Computed values

Calculations on the (110) surface of ScCoPdAl in F-43m (8.7 Å film) with r2SCAN (remark: doubtful) yield a workfunction of 3.90 eV. With HSE06, we obtain for the (001) surface of TaRh2 in I41/amd (6.0 Å film) (remark: doubtful) a workfunction of 4.71 eV. With PBEsol, we obtain for a Ni_Ir center in a sheet of IrSF (sublattice concentration 1/12) (remark: doubtful) a workfunction of 4.88 eV. With vdW-DF-C09, we obtain for the (11-20) surface of AgCuZn2 in R-3m (8.2 Å film) a workfunction of 3.93 eV. With PBEsol, we obtain for a tetragonal Ti-Ru-Ni-Al compound Ti2RuNi2Al5(1 1 0) slab in P4/mmm, tetragonal (film thickness 4.1 Å) a workfunction of 4.40 eV. Calculations on Sn substituting for Ga in a sheet of InGaSTe (1 in 9) with r2SCAN+rVV10 (remark: doubtful) yield a workfunction of 5.64 eV. With PBEsol, we obtain for the (100) surface of Pt4Ni3Sn in I4/mmm (3.9 Å film) a workfunction of 5.11 eV. Calculations on the (010) surface of InPd4Sb3 in Imm2 (11.2 Å film) with r2SCAN+rVV10 yield a workfunction of 5.05 eV.